La2RhCu2 [C2/m]
functional: DFT-r2SCAN
imaginary dielectric function ε_2 (interband only) at 3 eV: 14
imaginary dielectric function ε_2 (interband only) at 5 eV: 5.9

orthorhombic PdCa2 [#62]
functional: DFT-r2SCAN
imaginary dielectric function ε_2 (interband only) at 3 eV: 5.7
imaginary dielectric function ε_2 (interband only) at 5 eV: 4.4

SrLaAu2 [P4/mmm]
functional: DFT-r2SCAN
imaginary dielectric function ε_2 (interband only) at 0.5 eV: 34
imaginary dielectric function ε_2 (interband only) at 0.75 eV: 20
imaginary dielectric function ε_2 (interband only) at 1 eV: 14
imaginary dielectric function ε_2 (interband only) at 1.25 eV: 14
imaginary dielectric function ε_2 (interband only) at 1.5 eV: 12
imaginary dielectric function ε_2 (interband only) at 2 eV: 8.1

cubic Pd4MgY [#216]
functional: DFT-r2SCAN
imaginary dielectric function ε_2 (interband only) at 3 eV: 9.7
imaginary dielectric function ε_2 (interband only) at 5 eV: 6.6

orthorhombic IrSrSb2 [#71]
functional: r2SCAN+rVV10
imaginary dielectric function ε_2 (interband only) at 3 eV: 12
imaginary dielectric function ε_2 (interband only) at 5 eV: 9.3

hexagonal AlAg2Mg3Y3 [#189]
functional: DFT-r2SCAN
imaginary dielectric function ε_2 (interband only) at 3 eV: 7.5
imaginary dielectric function ε_2 (interband only) at 5 eV: 6.1

Ca2Zn2In [Immm]
functional: DFT-r2SCAN
imaginary dielectric function ε_2 (interband only) at 3 eV: 5.7
imaginary dielectric function ε_2 (interband only) at 5 eV: 5.3

rhombohedral Au3Sr2 [#166]
functional: DFT-r2SCAN
imaginary dielectric function ε_2 (interband only) at 3 eV: 3.6
imaginary dielectric function ε_2 (interband only) at 5 eV: 3.8